ScTi2B4C (space group R-3m) by r2SCAN → r2SCAN electron-phonon resistivity at 300 K in the lowest-resistivity direction 11.00 μΩ cm